DFT results

PBEsol run on Al [No. 225], Al-site Si impurity at the 60° dislocation (b = 1/2⟨110⟩), b = 1/2⟨110⟩, line direction ⟨110⟩, slip plane (111), defect spacing of 8.5 Å along the line (remark: the same calculation in r2SCAN missed its lab check) finished: defect–dislocation interaction energy, with attraction counted as positive = 0.15 eV
r2SCAN on PBEsol geometries run on W [No. 229], substitutional Os on the W site at the 1/2⟨111⟩ screw dislocation, dislocation with b = 1/2⟨111⟩ lying along ⟨111⟩, defect–image distance 8.2 Å along the line (remark: this method missed its lab check) finished: defect–dislocation interaction energy, with attraction counted as positive = 0.63 eV
PBEsol run on Ir [No. 225], Ir-site Al impurity at the 60° dislocation (b = 1/2⟨110⟩), b = 1/2⟨110⟩, line direction ⟨110⟩, slip plane (111), defect spacing of 8.1 Å along the line (remark: the same calculation in r2SCAN missed its lab check in other metals) finished: defect–dislocation interaction energy, with attraction counted as positive = 0.44 eV
PBEsol run on Nb [No. 229], Nb-site Si impurity at the edge dislocation (b = 1/2⟨111⟩), b = 1/2⟨111⟩, line direction ⟨112⟩, slip plane (110), defect spacing of 8.0 Å along the line (remark: the same calculation in r2SCAN missed its lab check in other metals) finished: defect–dislocation interaction energy, with attraction counted as positive = 0.71 eV
PBEsol run on Cu [No. 225], Cu-site W impurity at the edge dislocation (b = 1/2⟨110⟩), b = 1/2⟨110⟩, line direction ⟨112⟩, slip plane (111), defect spacing of 8.7 Å along the line (remark: the same calculation in r2SCAN missed its lab check) finished: defect–dislocation interaction energy, with attraction counted as positive = 0.18 eV
HSE06 on r2SCAN geometries run on Si [No. 227], 90° Shockley partial dislocation with an F interstitial, Burgers vector 1/6⟨112⟩, line along ⟨110⟩, glide plane (111), core structure: glide set, with the double-period reconstruction, one defect per 15.4 Å of line (remark: the same calculation in r2SCAN missed its lab check) finished: Eb to the dislocation (q = +1, Eb > 0 attractive) = 0.85 eV, Eb to the dislocation (q = -1, Eb > 0 attractive) = 1.06 eV
RPBE on PBEsol geometries run on Mo [No. 229], substitutional Ge on the Mo site at the 1/2⟨111⟩ screw dislocation, dislocation with b = 1/2⟨111⟩ lying along ⟨111⟩, defect–image distance 8.1 Å along the line (remark: the same calculation in r2SCAN missed its lab check in other metals) finished: defect–dislocation interaction energy, with attraction counted as positive = 0.64 eV
r2SCAN run on AsGa [No. 216], interstitial Ni at the core of the 90° Shockley partial dislocation with As core atoms, Burgers vector 1/6⟨112⟩, line along ⟨110⟩, glide plane (111), core structure: glide set, with the double-period reconstruction, one defect per 16.0 Å of line (remark: this method missed its lab check in Si) finished: Eb to the dislocation (q = 0, Eb > 0 attractive) = 0.82 eV
r2SCAN run on SiC [P63mc], interstitial H at the C core of the basal 90° Shockley partial, 4H polytype, Burgers vector 1/3⟨1-100⟩, line along ⟨11-20⟩, glide plane (0001), core structure: glide set, with the double-period reconstruction, one defect per 12.3 Å of line (remark: this method missed its lab check in Si) finished: binding energy to the dislocation (positive = attractive) at a Fermi level 0.48 eV above the VBM = 1.32 eV, binding energy to the dislocation (positive = attractive) at a Fermi level 2.4 eV above the VBM = 1.82 eV
PBEsol run on Ru [P63/mmc], Os on Ru's site at the prismatic ⟨a⟩ edge dislocation, Burgers vector 1/3⟨11-20⟩, line along [0001], glide plane (1-100), one defect per 8.5 Å of line (remark: the same calculation in r2SCAN missed its lab check in other metals) finished: defect–dislocation interaction energy, with attraction counted as positive = 0.05 eV
r2SCAN run on GaN [P63mc], N vacancy at the threading mixed (a+c) dislocation, Burgers vector 1/3⟨11-23⟩, line along [0001], glide plane (1-100), lowest core structure found, one defect per 10.4 Å of line (remark: this method missed its lab check in Si; may not be converged with the cell's size; the clean core glided as it trapped holes) finished: binding energy to the dislocation (positive = attractive) at a Fermi level 0.5 eV above the VBM = 2.80 eV, binding energy to the dislocation (positive = attractive) at a Fermi level 1.99 eV above the VBM = 2.97 eV
RPBE on PBEsol geometries run on Ta [No. 229], Ta-site Rh impurity at the edge dislocation (b = 1/2⟨111⟩), b = 1/2⟨111⟩, line direction ⟨112⟩, slip plane (110), defect spacing of 8.0 Å along the line (remark: the same calculation in r2SCAN missed its lab check) finished: defect–dislocation interaction energy, with attraction counted as positive = 0.33 eV
r2SCAN run on AlN [No. 186], Al-site Mg at a c-type TSD, b = [0001], u = [0001], lowest-energy core of those found, linear defect density 1/(10.0 Å) (remark: this method missed its lab check in Si) finished: Eb to the dislocation (q = -1, Eb > 0 attractive) = 1.90 eV, Eb to the dislocation (q = 0, Eb > 0 attractive) = 3.23 eV
HSE06 on r2SCAN geometries run on Ge [No. 227], aluminum replacing germanium at the Shockley partial of 30° character, Burgers vector 1/6⟨112⟩, line along ⟨110⟩, glide plane (111), core structure: glide set, with its core atoms paired along the line, one defect per 16.1 Å of line (remark: the same calculation in r2SCAN missed its lab check in Si; an electronic state is unsure) finished: Eb to the dislocation (q = -1, Eb > 0 attractive) = 0.24 eV
r2SCAN run on InP [No. 216], boron replacing indium at the phosphorus core of the Lomer edge dislocation, Burgers vector 1/2⟨110⟩, line along ⟨110⟩, glide plane (001), core structure: 5/7 ring, one defect per 16.7 Å of line (remark: this method missed its lab check in Si; the crystal between the cell's cores is strongly sheared) finished: binding energy to the dislocation (positive = attractive) at a Fermi level 0.37 eV above the VBM = 1.47 eV, binding energy to the dislocation (positive = attractive) at a Fermi level 0.61 eV above the VBM = 1.47 eV